RuIrCo (space group P3m1)
functional: r2SCAN
N(E) within ~0.4 eV of E_F: 1.027 states/eV per atom
DOS spin polarization near E_F: -21.57 %
largest on-site spin moment: 1.811 μ_B

NbTiC2 (space group P4/mmm)
functional: r2SCAN
N(E) within ~0.4 eV of E_F: 0.297 states/eV per atom

AlTi4Si3 (space group I4/mmm, No. 139)
functional: TPSS
N(E) within ~0.4 eV of E_F: 0.614 states/eV per atom

titanium aluminide (TiAl) (space group P-6m2, No. 187), substitutional Zr on the Ti site (Zr_Ti), substitution level 1/18
functional: PBEsol
N(E) within ~0.4 eV of E_F: 1.078 states/eV per atom

SnTiSe4 (space group Imma, No. 74)
functional: PBEsol
N(E) within ~0.4 eV of E_F: 0.378 states/eV per atom

W2ReO9 (space group P-3m1, No. 164)
functional: TPSS
N(E) within ~0.4 eV of E_F: 0.140 states/eV per atom

hexagonal magnesium diboride
functional: PBE
N(E) within ~0.4 eV of E_F: 0.217 states/eV per atom

Nb2CP MAX phase, substitutional Sc on the Nb site (Sc_Nb), substitution level 1/16
functional: r2SCAN
N(E) within ~0.4 eV of E_F: 0.297 states/eV per atom